At the DFT (r2SCAN) level, monoclinic (P21/c) Hf0.5Zr0.5O2 with Ga on 6.25% of the cation sites and compensating vacancies on 1.56% of the O sites (clamped to the polar phase's (001) plane at +2% biaxial strain, in its own lowest orientation, one quasi-random Hf15Zr15Ga2O63 cell) (remark: not checked against measurements) shows an energy above the polar Pca2_1 film of -79.7 meV per formula unit. According to DFT (r2SCAN), polar orthorhombic (Pca21) ZrO₂ with Ca on 3.12% of the cation sites and compensating vacancies on 1.56% of the O sites (epitaxial constraint: polar phase (001), biaxial strain -2%, orientation of lowest energy for this phase, 1 SQS, Zr₃₁CaO₆₃) (remark: not checked against measurements) has an energy above the polar Pca2_1 film of -23.4 meV per formula unit. According to DFT (r2SCAN), polar orthorhombic Hf₀.₅Zr₀.₅O₂ (space group Pca2₁) (epitaxial constraint: polar phase (001), biaxial strain -1%, orientation of lowest energy for this phase, 1 SQS, Hf₁₆Zr₁₆O₆₄) (remark: not checked against measurements) has an energy above the polar Pca2_1 film of 0.0 meV per formula unit. According to DFT (r2SCAN), antipolar orthorhombic (Pbca) HfO2 with Ce on 6.25% of the cation sites (clamped to the polar phase's (001) plane at 0% biaxial strain, in its own lowest orientation, one quasi-random Hf30Ce2O64 cell) (remark: not checked against measurements) has an energy above the polar Pca2_1 film of -9.2 meV per formula unit. At the HSE06 on r2SCAN+rVV10 geometries level, monoclinic HfO₂, space group P21/c, doped with aluminum (6.25% of cation sites) and containing 1.56% compensating oxygen vacancies (epitaxial constraint: polar phase (001), biaxial strain -3%, orientation of lowest energy for this phase, 1 SQS, Hf₃₀Al₂O₆₃) (remark: not checked against measurements) shows an energy above the polar Pca2_1 film of -57.9 meV per formula unit. According to r2SCAN+rVV10, polar orthorhombic (Pca21) HfO2 with Sr on 3.12% of the cation sites and compensating vacancies on 1.56% of the O sites (clamped to the polar phase's (111) plane at +2% biaxial strain, in its own lowest orientation, one quasi-random Hf31SrO63 cell) (remark: not checked against measurements) has an energy above the polar Pca2_1 film of 0.0 meV per formula unit. At the r2SCAN+rVV10 level, Si-doped monoclinic HfO₂ (P21/c) with 6.25% of cation sites substituted (epitaxial constraint: polar phase (001), biaxial strain -3%, orientation of lowest energy for this phase, 1 SQS, Hf₃₀Si₂O₆₄) (remark: not checked against measurements) shows an energy above the polar Pca2_1 film of -35.8 meV per formula unit. According to DFT (LDA), t-phase Hf₀.₅Zr₀.₅O₂ (P42/nmc) with 6.25% Gd (cation-site basis) and 1.56% compensating O vacancies (O-site basis) (epitaxial constraint: polar phase (111), biaxial strain -3%, orientation of lowest energy for this phase, 1 SQS, Hf₁₅Zr₁₅Gd₂O₆₃) (remark: the same calculation in r2SCAN+rVV10 missed its lab check; the tetragonal cell is distorted, and is tetragonal only on average) has an energy above the polar Pca2_1 film of -47.5 meV per formula unit. At the DFT (PBEsol) level, Sc:Hf₀.₅Zr₀.₅O₂ in the antipolar Pbca phase, 6.25 cation% Sc, with compensating V_O on 1.56% of O sites (epitaxial constraint: polar phase (001), biaxial strain 0%, orientation of lowest energy for this phase, 1 SQS, Hf₁₅Zr₁₅Sc₂O₆₃) (remark: not checked against measurements) shows an energy above the polar Pca2_1 film of -9.8 meV per formula unit. At the r2SCAN+rVV10 level, Ti-doped monoclinic Hf₀.₅Zr₀.₅O₂ (P21/c) with 6.25% of cation sites substituted (epitaxial constraint: polar phase (001), biaxial strain -1%, orientation of lowest energy for this phase, 1 SQS, Hf₁₅Zr₁₅Ti₂O₆₄) (remark: not checked against measurements) shows an energy above the polar Pca2_1 film of -35.6 meV per formula unit. According to HSE06 on r2SCAN+rVV10 geometries, the tetragonal polymorph of HfO₂ (P42/nmc) with titanium replacing 6.25% of the host cations (epitaxial constraint: polar phase (111), biaxial strain -1%, orientation of lowest energy for this phase, 1 SQS, Hf₃₀Ti₂O₆₄) (remark: the same calculation in r2SCAN+rVV10 missed its lab check; the tetragonal cell is distorted, and is tetragonal only on average) has an energy above the polar Pca2_1 film of 32.5 meV per formula unit. At the RPA@r2SCAN on r2SCAN+rVV10 geometries level, HfO₂ with the monoclinic P21/c crystal structure (εxx = εyy = +2% referred to the polar phase's (001) plane, this phase's own lowest-energy orientation) (remark: not checked against measurements) shows an energy above the polar Pca2_1 film of -79.7 meV per formula unit. At the HSE06 on r2SCAN+rVV10 geometries level, La:Hf₀.₅Zr₀.₅O₂ in the antipolar Pbca phase, 6.25 cation% La, with compensating V_O on 1.56% of O sites (epitaxial constraint: polar phase (001), biaxial strain -3%, orientation of lowest energy for this phase, 1 SQS, Hf₁₅Zr₁₅La₂O₆₃) (remark: not checked against measurements) shows an energy above the polar Pca2_1 film of -73.5 meV per formula unit. At the r2SCAN+rVV10 level, monoclinic ZrO₂, space group P21/c, doped with gadolinium (6.25% of cation sites) and containing 1.56% compensating oxygen vacancies (epitaxial constraint: polar phase (001), biaxial strain -1%, orientation of lowest energy for this phase, 1 SQS, Zr₃₀Gd₂O₆₃) (remark: not checked against measurements) shows an energy above the polar Pca2_1 film of -9.6 meV per formula unit. At the DFT (LDA) level, monoclinic Hf₀.₅Zr₀.₅O₂, space group P21/c, doped with magnesium (3.12% of cation sites) and containing 1.56% compensating oxygen vacancies (epitaxial constraint: polar phase (111), biaxial strain +1%, orientation of lowest energy for this phase, 1 SQS, Zr₁₆Hf₁₅MgO₆₃) (remark: not checked against measurements) shows an energy above the polar Pca2_1 film of 23.0 meV per formula unit. At the DFT (PBEsol) level, Si:Hf₀.₅Zr₀.₅O₂ in the antipolar Pbca phase, 6.25 cation% Si (epitaxial constraint: polar phase (001), biaxial strain -3%, orientation of lowest energy for this phase, 1 SQS, Hf₁₅Zr₁₅Si₂O₆₄) (remark: not checked against measurements) shows an energy above the polar Pca2_1 film of -21.8 meV per formula unit.